* orthorhombic NbHfC2 in Fmmm: r2SCAN meta-GGA (remark: doubtful: it includes the strain energy of another functional's geometry) formation energy -0.93 eV per atom
* trigonal AlGaNP in P3m1: DFT (PBE) shear modulus (Hill average) 50.27 GPa, Young's modulus (Hill average) 128.7 GPa, elastic constant C11 151.3 GPa, elastic constant C12 70.68 GPa, elastic constant C13 51.64 GPa, elastic constant C33 234.3 GPa
* zinc-blende BP in F-43m: PBE+D3(BJ) shear modulus (Hill average) 169.2 GPa, Young's modulus (Hill average) 381.3 GPa, elastic constant C11 352.3 GPa, elastic constant C12 79.33 GPa, elastic constant C44 195.4 GPa [experiment: shear modulus 136 GPa, Young's modulus 324 GPa, C11 315 GPa (293 K), C12 100 GPa (293 K), C44 160 GPa (293 K)]
* Li2AgF4 in Cmmm: DFT (PBEsol) (remark: doubtful: it includes the strain energy of another functional's geometry) formation energy -2.10 eV per atom
* NiInSn in Cm: PET-OMat-S (machine-learned potential) bulk modulus 79 GPa
* Pd2NiGe2Si in P-4m2, -2.4% biaxial strain in the (001) plane: DFT (PBEsol) lattice constant a 3.266 Å, lattice constant c 7.958 Å, density 8.703 g/cm³, mean distance to the nearest neighbour 2.458 Å, shortest distance from Ge to its first shell of neighbours 2.532 Å, longest distance from Ge to its first shell of neighbours 2.910 Å
* monoclinic ordered Hf0.5Ti0.5O2 in Cm, +3% equibiaxial strain in (010), other strain components zero: DFT (PBE) (remark: doubtful) mean electron effective mass 4.65 electron masses
* Mg3Sb2 in P-3m1, -2.25% biaxial strain in the (0001) plane: DFT (PBEsol) (remark: without LO-TO splitting) highest zone-center phonon frequency 257 cm⁻¹